* tetragonal CaMnP2Rh in No. 119: HSE06 hybrid DFT elastic constant C33 116.7 GPa, elastic constant C44 85.62 GPa, Poisson's ratio (Hill average) 0.175, longitudinal speed of sound in a polycrystal 6.352 km/s, transverse speed of sound in a polycrystal 3.988 km/s, elastic Debye temperature 528.9 K
* trigonal CaF6LiY in No. 143: HISS elastic constant C33 174.6 GPa, elastic constant C44 59.42 GPa, Poisson's ratio (Hill average) 0.282, longitudinal speed of sound in a polycrystal 5.935 km/s, transverse speed of sound in a polycrystal 3.272 km/s, elastic Debye temperature 481.9 K
* hexagonal BiPSc2 in No. 194: HSE06 hybrid DFT elastic constant C33 140.6 GPa, elastic constant C44 68.61 GPa, Poisson's ratio (Hill average) 0.257
* CsYSSe in R3m: DFT (PBEsol) elastic constant C33 86.04 GPa, elastic constant C44 21.25 GPa, Poisson's ratio (Hill average) 0.263, longitudinal speed of sound in a polycrystal 3.954 km/s, transverse speed of sound in a polycrystal 2.244 km/s, elastic Debye temperature 239.9 K
* TiMo2S4Se2 in P-3m1: rVV10 elastic constant C33 50.11 GPa, elastic constant C44 14.48 GPa, Poisson's ratio (Hill average) 0.240
* trigonal Br6CdRbSc in No. 149: DFT (PBEsol) elastic constant C33 11.86 GPa, elastic constant C44 5.39 GPa, Poisson's ratio (Hill average) 0.331, longitudinal speed of sound in a polycrystal 2.324 km/s, transverse speed of sound in a polycrystal 1.167 km/s, elastic Debye temperature 118.6 K
* Ge3SSe5 in P3m1: r2SCAN+rVV10 elastic constant C33 30.89 GPa, elastic constant C44 9.13 GPa, Poisson's ratio (Hill average) 0.261
* SrAgSi in P63/mmc: DFT (PBEsol) elastic constant C33 67.91 GPa, elastic constant C44 28.10 GPa, Drude plasma energy (mean over directions) 4.643 eV, Drude plasma energy (in the basal plane) 5.588 eV, Drude plasma energy (along c) 1.495 eV, resistivity times mean free path, ρλ (mean over directions) 13.84 10⁻¹⁶ Ω m²
* BaRu2C2 in I4/mmm: DFT (PBEsol) elastic constant C33 141.4 GPa, elastic constant C44 24.35 GPa, Poisson's ratio (Hill average) 0.293, longitudinal speed of sound in a polycrystal 5.012 km/s, transverse speed of sound in a polycrystal 2.711 km/s, elastic Debye temperature 357.7 K
* hexagonal CInNbTa in No. 187: HSE06 hybrid DFT elastic constant C33 312.6 GPa, elastic constant C44 125.4 GPa, Poisson's ratio (Hill average) 0.237, longitudinal speed of sound in a polycrystal 5.655 km/s, transverse speed of sound in a polycrystal 3.318 km/s, elastic Debye temperature 438.9 K
* Rh2Cu3 in R-3m: HSE03 elastic constant C33 282.5 GPa, elastic constant C44 61.53 GPa, Poisson's ratio (Hill average) 0.301, longitudinal speed of sound in a polycrystal 5.267 km/s, transverse speed of sound in a polycrystal 2.808 km/s, elastic Debye temperature 399.6 K
* trigonal K2NaO9Ta3 in No. 164: DFT (PBEsol) elastic constant C33 327.4 GPa, elastic constant C44 156.5 GPa, Poisson's ratio (Hill average) 0.247, longitudinal speed of sound in a polycrystal 7.286 km/s, transverse speed of sound in a polycrystal 4.223 km/s, elastic Debye temperature 600.6 K